DFT results

Calculations on Hf at the Al position in CuAu-I Ga0.5Al0.5As (chemically ordered alloy, elemental reservoirs (Δμi = 0 for all species)) with r2SCAN with HSE06 band edges (remark: not checked against measurements) yield a formation energy with Fermi level in mid gap of 0.91 eV and a most stable charge with Fermi level in mid gap of 1 e.